With hybrid DFT (HSE06), we obtain for a magnesium–barium defect pair (Mg_Hf–Ba_Hf) in monoclinic hafnium(IV) oxide (remark: the host may rearrange around Ba_Hf–Mg_Hf(-2)) a total magnetization for charge state q = -2 of 0 Bohr magnetons.